First-principles data

* Cs2TiPo3 (Cmcm): r2SCAN+rVV10 average Bader volume of Cs 41.8 Å³, average Bader volume of Ti 13.0 Å³, average Bader volume of Po 56.3 Å³